Computed values

1. monoclinic ZrO2 (P21/c), As on O's site, charge 0, spin 1/2, on the O site with 3 Zr at a mean 2.09 Å, about C1 symmetry, nucleus: O with 3 Zr at 2.03 to 2.29 Å, 2.62 Å from the atom with the most spin: r²SCAN on HSE06 geometries (remark: this charge is never the stable one) quadrupolar coupling constant χ of oxygen-17 -0.46 MHz, Voronoi atomic spin population ρ 0.077 electrons
2. theta-Al2O3 (C2/m), vacancy of Al, charge 0, spin 3/2, on the Al site with 4 O at a mean 1.77 Å, about C2 symmetry, nucleus: O with 3 Al at 1.75 to 1.85 Å, 2.7 Å from the atom with the most spin, mean of 2 alike: r²SCAN on HSE06 geometries (remark: the ground state is unsure) quadrupolar coupling constant χ of oxygen-17 3.43 MHz, Voronoi atomic spin population ρ 0.026 electrons